Q: What does r2SCAN give for GeRh2Zr2 (C2/c)?
A: The real permittivity ε′ at 633 nm is 0.22 and the ε2 at 633 nm is 24.

Q: What does r2SCAN give for Zr3PdPt2Zn2In (Amm2)?
A: The real permittivity ε′ at 633 nm is 3.7 and the ε2 at 633 nm is 28.

Q: What does r2SCAN give for Au4CaSnZn2 (R-3m)?
A: The real permittivity ε′ at 633 nm is -15 and the ε2 at 633 nm is 22.

Q: What does r2SCAN give for CdHgSr (P-6m2)?
A: The real permittivity ε′ at 633 nm is -12 and the ε2 at 633 nm is 11.

Task: estimate the r2SCAN result for AlBi2Pd8 (C2/m).
Answer: real permittivity ε′ at 633 nm -7.9 and ε2 at 633 nm 20

Task: estimate the r2SCAN result for AlFe2MgRh4 (P4/mmm).
Answer: real permittivity ε′ at 633 nm 7.1 and ε2 at 633 nm 32

Task: estimate the r2SCAN result for IrRuScTi (F-43m).
Answer: real permittivity ε′ at 633 nm 2.6 and ε2 at 633 nm 24

Task: estimate the r2SCAN result for Ag4Ga3La2Sn (P-4m2).
Answer: real permittivity ε′ at 633 nm -6.6 and ε2 at 633 nm 15

Task: estimate the r2SCAN result for O8Pd6Y (Fm-3m).
Answer: real permittivity ε′ at 633 nm 10 and ε2 at 633 nm 5.4

Task: estimate the r2SCAN result for CaRh4As12 (Im-3).
Answer: real permittivity ε′ at 633 nm 24 and ε2 at 633 nm 13

Task: estimate the r2SCAN result for Ca2GaNRu (P4/mmm).
Answer: real permittivity ε′ at 633 nm -11 and ε2 at 633 nm 16

Task: estimate the r2SCAN result for CSc2SnTi (P4/mmm).
Answer: real permittivity ε′ at 633 nm 9.4 and ε2 at 633 nm 19

Q: What does r2SCAN give for Ba3Ga2 (C2/c)?
A: The real permittivity ε′ at 633 nm is -0.56 and the ε2 at 633 nm is 13.

Q: What does r2SCAN give for Cu3GaZn2 (Cmmm)?
A: The real permittivity ε′ at 633 nm is -7.2 and the ε2 at 633 nm is 13.

Task: estimate the r2SCAN result for CuS2Zn (R3m).
Answer: real permittivity ε′ at 633 nm -0.22 and ε2 at 633 nm 0.57

Q: What does r2SCAN give for SrGe (strontium monogermanide) (Cmcm)?
A: The real permittivity ε′ at 633 nm is 12 and the ε2 at 633 nm is 11.

Q: What does r2SCAN give for Y2Ni3PdP4 (P-4m2)?
A: The real permittivity ε′ at 633 nm is 2.3 and the ε2 at 633 nm is 18.

Task: estimate the r2SCAN+rVV10 result for As2SbSn3 (Fmm2).
Answer: real permittivity ε′ at 633 nm 1.4 and ε2 at 633 nm 36

Q: What does r2SCAN give for BGa2Zr6 (P-62m)?
A: The real permittivity ε′ at 633 nm is -3.5 and the ε2 at 633 nm is 19.

Q: What does r2SCAN give for Al3Au2IrZr3 (P-62m)?
A: The real permittivity ε′ at 633 nm is 5.3 and the ε2 at 633 nm is 21.

Q: What does r2SCAN give for GaNi4Sc2Si3 (P-4m2)?
A: The real permittivity ε′ at 633 nm is -1.1 and the ε2 at 633 nm is 11.

Q: What does r2SCAN give for LiHfSnS4 (Imma)?
A: The real permittivity ε′ at 633 nm is 8.9 and the ε2 at 633 nm is 4.5.

Q: What does r2SCAN give for IrNi9Zn2 (P4/mmm)?
A: The real permittivity ε′ at 633 nm is -14 and the ε2 at 633 nm is 25.

Q: What does r2SCAN give for AlMg3Sn2 (Cmmm)?
A: The real permittivity ε′ at 633 nm is -13 and the ε2 at 633 nm is 25.